Calculated properties

MoN3Na3 (#9) by r2SCAN → formation energy -0.55 eV atom⁻¹